## trigonal AlBNP [#156], fixed AlBNAs cell
HSE results
theoretical band gap: 1.9 eV